Computed values

bare alpha-Al2O3 (0001), C atom (bonded to N and 3 C) of intact adsorbed Ta(NtBu)(NEt2)3, surface coverage 0.73 nm⁻² by r²SCAN ΔSCF on r²SCAN+rVV10 geometries (remark: its lab check passed, but had no case like this; partly dissociated, with a bond stretched by over 18%) → C 1s binding energy (referenced to the vacuum level of the adsorbate-free surface, calibrated to one measured line) 291.50 eV
ZrO2 (polar orthorhombic, No. 29) doped with Ba and Mo on 3.12% and 3.12% of the cation sites respectively, zero stress, single Zr30BaMoO64 SQS, single domain, axis 1 ∥ long axis, axis 3 ∥ P (fluorite reference) by r²SCAN (remark: not checked against measurements) → piezoelectric modulus e33 -2.28 C/m², piezoelectric modulus e31 -3.61 C/m², piezoelectric modulus e32 -2.21 C/m², piezoelectric modulus e15 -0.48 C/m², piezoelectric modulus e24 0.74 C/m²